compound	symmetry	method	result
Cm(CN2)Cl	P21/m, monoclinic	r2SCAN	energy above hull (E_hull) 0.0 meV/atom; atomization energy per atom 5.76 eV/atom; density ρ 7.13 g/cm^3; net magnetisation 0.00 μB per formula unit; ΔE_f with SOC -1.293 eV/atom
O5 P1 Sn1 V1	P-1, triclinic	r2SCAN+U	asymptotic Curie temperature 3.2 K